Calculated properties

r2SCAN+rVV10 predicts that a film of Ta2GaC(0001) [P6_3/mmc] on CdF2(110) [Fm-3m] (remark: this method failed a lab check: work of separation) has a work of separation of 2.47 J/m^2.
r2SCAN+rVV10 gives a film of CrB(010) [Cmcm] on BeS(110) [F-43m] a shortest film–substrate distance of 1.96 angstrom and an interfacial dipole energy of -0.430 eV.
r2SCAN+rVV10 with HSE06 band edges predicts that ZnS(111)A [F-43m] covered by GaSe(0001) [P-6m2] has a valence band discontinuity ΔEv (positive if higher in GaSe) of 1.43 eV and a conduction band discontinuity ΔEc (positive if higher in GaSe) of -0.198 eV.
r2SCAN+rVV10 predicts that a film of NaInSe2(10-11) [R-3m] on TlErS2(0001) [R-3m] has a work of separation of 0.538 J/m^2, a shortest film–substrate distance of 2.68 angstrom and an interfacial dipole energy of 0.299 eV.
r2SCAN+rVV10 predicts that a film of GeO2(101) [P4_2/mnm] on SrGeTeO6(0001) [P312] has a work of separation of 0.382 J/m^2, a shortest film–substrate distance of 2.63 angstrom and an interfacial dipole energy of 0.932 eV.
r2SCAN+rVV10 with HSE06 band edges gives Ta3N5(001) [Cmcm] covered by PbSb2O6(10-11) [P-31m] a valence band discontinuity ΔEv (positive if higher in PbSb2O6) of -1.27 eV and a conduction band discontinuity ΔEc (positive if higher in PbSb2O6) of -0.293 eV.
r2SCAN+rVV10 predicts that I4/mmm In(101) on Fm-3m Be2C(111) (remark: this method failed a lab check: work of separation) has a work of separation of 0.608 J/m^2.
r2SCAN+rVV10 with HSE06 band edges gives Fm-3m BaS(100) on P63mc GaN(10-10) a valence band discontinuity ΔEv (positive if higher in BaS) of 0.0462 eV and a conduction band discontinuity ΔEc (positive if higher in BaS) of -0.0881 eV.
r2SCAN gives hafnium titanium iron antimonide (HfTi3Fe4Sb4) (P-43m) a modulus of rigidity (G) of 67 GPa and an elastic modulus of 167 GPa.
a dielectric-dependent hybrid with spin–orbit coupling predicts that the NaSbO3/AgNbO3 heterojunction, strained to LaAl0.5Sc0.5O3 (001) has a valence band discontinuity ΔEv (positive if higher in NaSbO3) of -1.47 eV, a theoretical bandgap of NaSbO3 of 3.17 eV and a theoretical bandgap of AgNbO3 of 2.25 eV.
r2SCAN+rVV10 with HSE06 band edges predicts that BeS(110) [F-43m] contacted by ScRh3(110) [Pm-3m] (remark: this method failed a lab check: a barrier's change between two metals on one substrate) has an electron injection barrier of 1.84 eV and a hole injection barrier of 2.24 eV.
r2SCAN+rVV10 with HSE06 band edges gives ZrO2(111) [Fm-3m] contacted by Pt(111) [Fm-3m] (remark: this method failed a lab check: a barrier's change between two metals on one substrate) an electron injection barrier of 2.29 eV and a hole injection barrier of 2.70 eV.
HSE06 with r2SCAN's spin-orbit shift gives PtSeTe/MoSe2 bilayer a theoretical bandgap of MoSe2 of 1.79 eV and a theoretical bandgap of PtSeTe of 1.13 eV.
r2SCAN+rVV10 gives a film of KF(100) [Fm-3m] on Bi2TeO6(010) [Cmce] a work of separation of 0.770 J/m^2, a shortest film–substrate distance of 2.29 angstrom and an interfacial dipole energy of -2.88 eV.
G0W0@r2SCAN gives In2MgN2S2Zn (Pca2_1) (start: r²SCAN) a smallest direct energy gap from single-shot GW with r²SCAN orbitals and eigenvalues of 1.89 eV and a difference between the direct and fundamental band gaps (G0W0 from r2SCAN) of 0.16 eV.
r2SCAN predicts that B2SiTa3W2 (I4cm) has a volume per atom of 13.3 Å³ per atom.
r2SCAN+rVV10 predicts that P-1 In4Sn3O12(001) on R-3c Al2O3(0001) has a work of separation of 1.86 J/m^2, a shortest film–substrate distance of 1.77 angstrom and an interfacial dipole energy of 0.421 eV.
r2SCAN+rVV10 gives a film of AlSb(110) [F-43m] on CsF(110) [Fm-3m], fit 4 a work of separation of 0.606 J/m^2, a shortest film–substrate distance of 1.72 angstrom and an interfacial dipole energy of 2.17 eV.
r2SCAN+rVV10 with HSE06 band edges gives NaI(100) [Fm-3m] contacted by Ti(0001) [P6_3/mmc], fit 2 (remark: this method failed a lab check: a barrier's change between two metals on one substrate) an electron injection barrier of 0.707 eV and a hole injection barrier of 3.76 eV.
r2SCAN+rVV10 with HSE06 band edges gives GeO2(110) [P4_2/mnm] contacted by NiGe(101) [Pnma] (remark: this method failed a lab check: a barrier's change between two metals on one substrate) an electron injection barrier of 0.899 eV and a hole injection barrier of 2.85 eV.
r2SCAN+rVV10 with HSE06 band edges gives Al2O3(0001) [R-3c] covered by KTbS2(0001) [R-3m] (remark: 4f levels left out) a valence band discontinuity ΔEv (positive if higher in KTbS2) of 2.65 eV and a conduction band discontinuity ΔEc (positive if higher in KTbS2) of -2.40 eV.
r2SCAN+rVV10 gives F-43m GaP(110) on R-3m NaErS2(10-14) a work of separation of 0.684 J/m^2, a shortest film–substrate distance of 2.46 angstrom and an interfacial dipole energy of 1.29 eV.
r2SCAN+rVV10 gives niobium nitride (Nb3N2) (P6_3/mmc) a volume per atom of 12.4 Å³ per atom.
r2SCAN+rVV10 predicts that a film of Pt(111) [Fm-3m] on AgAlTe2(101) [I-42d] has a shortest film–substrate distance of 2.35 angstrom and an interfacial dipole energy of 0.872 eV.
r2SCAN gives Zr3In5Te2 (I4/mmm) a heat of formation of -0.54 eV atom⁻¹.
HSE06 with spin–orbit coupling gives Al0.125Ga0.875As/In0.125Ga0.875As on GaAs(001) a conduction band discontinuity ΔEc (positive if higher in In0.125Ga0.875As) of -0.216 eV, a valence band discontinuity ΔEv (positive if higher in Al0.125Ga0.875As) of -0.134 eV, a theoretical bandgap of Al0.125Ga0.875As of 1.44 eV and a theoretical bandgap of In0.125Ga0.875As of 1.09 eV.
r2SCAN+rVV10 gives a film of HfO2(101) [P4_2/nmc] on InSe(0001) [P6_3/mmc] a work of separation of 0.355 J/m^2, a shortest film–substrate distance of 3.09 angstrom and an interfacial dipole energy of 0.324 eV.
r2SCAN gives magnesium zirconium nitride (Mg2Zr2N) (P-3m1) a crystal density of 4.28 g/cm³, a decomposition energy (negative if stable) of 25 meV per atom, an energy of cohesion of 4.72 eV atom⁻¹ and a Fermi-level density of states of 0.47 per eV per atom.
r2SCAN+rVV10 predicts that a film of CsCl(110) [Pm-3m] on La2O3(110) [Ia-3] has a work of separation of 0.763 J/m^2, a shortest film–substrate distance of 2.92 angstrom and an interfacial dipole energy of 0.327 eV.
r2SCAN predicts that Nb9AuIn intermetallic (I4mm) has a crystal density of 9.45 g/cm³, a decomposition energy (negative if stable) of 72 meV per atom, an energy of cohesion of 5.81 eV atom⁻¹ and a Fermi-level density of states of 1.06 per eV per atom.
r2SCAN+rVV10 gives a film of ZrO2(101) [P4_2/nmc] on SbI3(0001) [R-3] a work of separation of 0.369 J/m^2, a shortest film–substrate distance of 2.99 angstrom and an interfacial dipole energy of 0.154 eV.
r2SCAN+rVV10 with HSE06 band edges gives TeO3(0001) [R-3c] covered by MgCl2(0001) [P-3m1] a valence band discontinuity ΔEv (positive if higher in MgCl2) of 2.00 eV and a conduction band discontinuity ΔEc (positive if higher in MgCl2) of 5.86 eV.